We ran DFT (r2SCAN) on K on the Zr site (KZr) in ordered Hf₀.₅Zr₀.₅O₂ (Cmmm) (remark: this charge state isn't settled) and found that its shortest K–O separation, defect charge +1 is 2.35 angstrom, its K dopant offset from the lattice site at q = +1 is 0.41 angstrom, its shortest K–O separation, defect charge -2 is 2.34 angstrom and its K dopant offset from the lattice site at q = -2 is 0.30 angstrom.
We ran hybrid DFT (HSE06) on K on the Zr site (KZr) in polar orthorhombic zirconium(IV) oxide and found that its shortest K–O separation, defect charge +1 is 2.44 angstrom and its K dopant offset from the lattice site at q = +1 is 0.48 angstrom.
We ran hybrid DFT (HSE06) on a K interstitial defect (Kᵢ) in orthorhombic strontium bismuth tantalum oxide (Cmc2₁) and found that its shortest K–O separation, defect charge +1 is 2.54 angstrom.